At the r²SCAN+U level, FeO8RbS2 in No. 147 shows a basal-plane hole effective mass of 8.9 m0 and a hole mass parallel to the c-axis of 4.7 m0.